Computed values

## monoclinic HfO<sub>2</sub>, Li in an interstitial position adjacent to a Ba-for-Hf substitution (Li<sub>i</sub>–Ba<sub>Hf</sub>), charge 0, spin 1/2, about C1 symmetry, nucleus: Hf with 7 O at 2.02 to 2.22 Å, 2.17 Å from the atom with the most spin
HSE06 results
remark: this charge is never the stable one; the isotropic part lacks core polarization
principal component of A(¹⁷⁷Hf) with the smallest absolute value: -10.3 MHz
¹⁷⁷Hf A-tensor eigenvalue of intermediate magnitude: -10.4 MHz
¹⁷⁷Hf principal hyperfine coupling constant (largest in magnitude): -12.1 MHz